{"compound": "C12H12Br12", "space_group": "P-1", "method": "r2SCAN+rVV10", "remark": "doubtful", "hole mass (harmonic mean over directions) [m_e]": 3.085}
{"compound": "B6PBi3Sb2", "space_group": "P3m1", "method": "vdW-DF2", "computed band gap [eV]": 0.00}
{"compound": "C20H16Br2", "space_group": "P-1", "system": "external pressure of 6 GPa", "method": "r2SCAN+D3(BJ)", "computed band gap [eV]": 2.80}
{"compound": "ordered BiSbS0.5Te2.5", "space_group": "P2/m", "method": "r2SCAN+D3(BJ)", "mean electron mass [m_e]": 0.12}
{"compound": "Mg3Cd2ZnSe6", "space_group": "P3m1", "method": "MGGAC", "hole mass (harmonic mean over directions) [m_e]": 0.597}
{"compound": "SnSi2", "space_group": "Fm-3m", "method": "GGA-PBEsol", "density [g/cm³]": 4.292, "mean distance to the nearest neighbour [Å]": 2.801, "lattice constant a [Å]": 6.468, "shortest distance from Sn to another atom [Å]": 2.801}
{"compound": "Ni2CoPb", "space_group": "F-43m", "system": "fixed Ni2CoSn cell", "method": "GGA-PBEsol", "mean distance to the nearest neighbour [Å]": 2.528, "mean distance from the Pb site to its 8 nearest neighbours [Å]": 2.528}
{"compound": "Re2GaC", "space_group": "C2/m", "method": "LDA", "remark": "doubtful: it includes the strain energy of another functional's geometry", "energy of formation [eV/atom]": 0.27}
{"compound": "RhSn2", "space_group": "Fm-3m", "method": "vdW-DF-C09", "lowest optical phonon at the zone centre (negative if imaginary) [cm⁻¹]": 144.7}
{"compound": "HfTiAl", "space_group": "P6_3/mmc", "method": "r²SCAN", "energy of formation [eV/atom]": -0.28}
{"compound": "IrRu7", "space_group": "Fm-3m", "system": "fixed IrCo7 cell", "method": "GGA-PBEsol", "density of states within about 0.2 eV of the Fermi level [states/eV per atom]": 0.711}
{"compound": "In3AlN2As2", "space_group": "P3m1", "method": "MACE-MPA-0 (machine-learned potential)", "energy of formation [eV/atom]": 0.00}